Simulation summary

| formula | symmetry | theory | cell volume per atom [A^3/atom] |
|---|---|---|---|
| RbCoGe2O6 | P-31m | r²SCAN+rVV10 | 14 |
| ordered K0.5Na0.5N3 | P2/m | PBE0 | 17 |
| yttrium osmium silicide (YOs2Si2) | I4/mmm | r²SCAN+rVV10 | 17 |
| TiGeTe2Se | Pnma | r²SCAN+D4 | 28 |